Computed values

SrPt2InSn (P21/m) by r2SCAN -> width of the hyperbolic region 0.00 eV, interband ε2 averaged over 800–2500 nm 42
Na2RaFeV2O8 (C2/m) by r2SCAN+U -> effective density of states for holes at T = 300 K 8.6e+19 cm^-3, spacing between the uppermost valence band and the next one of like spin 2.27 eV, energy separation between the spin-up and spin-down valence-band maxima 1.71 eV